Computed values

MgAg₂In (space group Fm-3m) was studied in DFT (r2SCAN) (remark: not checked against measurements; the lattice has imaginary phonons at 295 K in one or more functionals), where its share of the projected density of states at the Fermi level (In p orbitals) equals 54 %.

Ni₅Al₃ (space group Cmmm) (axes labelled so that a is shorter than b) was studied in DFT (r2SCAN) (remark: not checked against measurements), where its share of the projected density of states at the Fermi level (Al s orbitals) equals 2 %, its share of the projected density of states at the Fermi level (Al p orbitals) equals 21 %, its share of the projected density of states at the Fermi level (Ni s orbitals) equals 4 %, its share of the projected density of states at the Fermi level (Ni p orbitals) equals 2 % and its share of the projected density of states at the Fermi level (Ni d orbitals) equals 71 %.

Within DFT (r2SCAN), B2 PdAl (space group Pm-3m) (remark: not checked against measurements) is found to have a share of the projected density of states at the Fermi level (Pd s orbitals) of 5 %, a share of the projected density of states at the Fermi level (Pd p orbitals) of 4 %, a share of the projected density of states at the Fermi level (Pd d orbitals) of 38 %, a share of the projected density of states at the Fermi level (Al s orbitals) of 8 % and a share of the projected density of states at the Fermi level (Al p orbitals) of 45 %.

Within DFT (r2SCAN), ditantalum silicide (Ta₂Si) (space group I4/mcm) (remark: not checked against measurements) is found to have a share of the projected density of states at the Fermi level (Ta s orbitals) of 4 %, a share of the projected density of states at the Fermi level (Ta p orbitals) of 5 %, a share of the projected density of states at the Fermi level (Ta d orbitals) of 85 %, a share of the projected density of states at the Fermi level (Si p orbitals) of 4 % and a share of the projected density of states at the Fermi level (Si d orbitals) of 2 %.

titanium tin carbide MAX phase (space group P6₃/mmc) was studied in DFT (r2SCAN) (remark: not checked against measurements), where its share of the projected density of states at the Fermi level (Ti s orbitals) equals 1 %, its share of the projected density of states at the Fermi level (Ti p orbitals) equals 1 %, its share of the projected density of states at the Fermi level (Ti d orbitals) equals 82 %, its share of the projected density of states at the Fermi level (Sn s orbitals) equals 1 %, its share of the projected density of states at the Fermi level (Sn p orbitals) equals 11 % and its share of the projected density of states at the Fermi level (Sn d orbitals) equals 1 %.

V₃B₂ (space group P4/mbm) was studied in DFT (r2SCAN) (remark: not checked against measurements), where its share of the projected density of states at the Fermi level (V s orbitals) equals 2 %, its share of the projected density of states at the Fermi level (V p orbitals) equals 4 %, its share of the projected density of states at the Fermi level (V d orbitals) equals 86 % and its share of the projected density of states at the Fermi level (B p orbitals) equals 7 %.

Within DFT (r2SCAN), YMgCu₄ (space group F-43m) (remark: not checked against measurements) is found to have a share of the projected density of states at the Fermi level (Y s orbitals) of 9 %, a share of the projected density of states at the Fermi level (Y p orbitals) of 2 %, a share of the projected density of states at the Fermi level (Y d orbitals) of 28 %, a share of the projected density of states at the Fermi level (Mg s orbitals) of 2 %, a share of the projected density of states at the Fermi level (Mg p orbitals) of 7 % and a share of the projected density of states at the Fermi level (Cu s orbitals) of 13 %.

Within DFT (r2SCAN), rhodium monosilicide (RhSi) (space group Pnma) (remark: not checked against measurements) is found to have a share of the projected density of states at the Fermi level (Si s orbitals) of 5 %, a share of the projected density of states at the Fermi level (Si p orbitals) of 20 %, a share of the projected density of states at the Fermi level (Rh s orbitals) of 3 %, a share of the projected density of states at the Fermi level (Rh p orbitals) of 2 % and a share of the projected density of states at the Fermi level (Rh d orbitals) of 71 %.

Within DFT (r2SCAN), δ-Pd₂Al₃ (remark: not checked against measurements) is found to have a share of the projected density of states at the Fermi level (Al s orbitals) of 7 %, a share of the projected density of states at the Fermi level (Al p orbitals) of 57 %, a share of the projected density of states at the Fermi level (Al d orbitals) of 1 %, a share of the projected density of states at the Fermi level (Pd s orbitals) of 2 %, a share of the projected density of states at the Fermi level (Pd p orbitals) of 5 % and a share of the projected density of states at the Fermi level (Pd d orbitals) of 27 %.

Ni2B (space group I4/mcm) was studied in DFT (r2SCAN) (remark: not checked against measurements), where its share of the projected density of states at the Fermi level (Ni s orbitals) equals 3 %, its share of the projected density of states at the Fermi level (Ni p orbitals) equals 2 %, its share of the projected density of states at the Fermi level (Ni d orbitals) equals 80 %, its share of the projected density of states at the Fermi level (B s orbitals) equals 3 % and its share of the projected density of states at the Fermi level (B p orbitals) equals 11 %.

elemental tantalum (Ta) (space group Im-3m) was studied in DFT (r2SCAN) (remark: not checked against measurements), where its share of the projected density of states at the Fermi level (Ta s orbitals) equals 9 %, its share of the projected density of states at the Fermi level (Ta p orbitals) equals 7 % and its share of the projected density of states at the Fermi level (Ta d orbitals) equals 85 %.

CaNi₂Ge₂ (space group I4/mmm) was studied in DFT (r2SCAN) (remark: not checked against measurements), where its share of the projected density of states at the Fermi level (Ca s orbitals) equals 1 %, its share of the projected density of states at the Fermi level (Ca p orbitals) equals 1 %, its share of the projected density of states at the Fermi level (Ca d orbitals) equals 5 %, its share of the projected density of states at the Fermi level (Ni s orbitals) equals 3 %, its share of the projected density of states at the Fermi level (Ni p orbitals) equals 3 % and its share of the projected density of states at the Fermi level (Ni d orbitals) equals 50 %.